Computed values

[r2SCAN+rVV10] Na2TiTeO6 (space group R3, No. 146): formation enthalpy = -2.18 eV atom⁻¹
[r2SCAN+rVV10] Cs3Na2Au3S4 (space group P2/m, No. 10): formation enthalpy = -0.93 eV atom⁻¹
[hybrid DFT (HSE06)] sodium ferrite (NaFeO2) (space group I-42d, No. 122): formation enthalpy = -1.78 eV atom⁻¹ [observed: NaFeO2 (orthorhombic, Pna21): formation enthalpy = -1.809 eV/atom (298 K)]
[r2SCAN+U+rVV10] MgMn2Cl6 (space group Pnnm, No. 58): formation enthalpy = -1.79 eV atom⁻¹
[DFT-PBEsol] BaTcP (space group P4/nmm, No. 129): formation enthalpy = -0.75 eV atom⁻¹
[DFT (r2SCAN)] LiCaZr2F11 (space group C2/m, No. 12): formation enthalpy = -3.95 eV atom⁻¹
[DFT-PBE] TlBaCl3 (space group Pnma): formation enthalpy = -1.98 eV atom⁻¹
[DFT (r2SCAN)] HfWN2 (space group P63/mmc): formation enthalpy = -0.95 eV atom⁻¹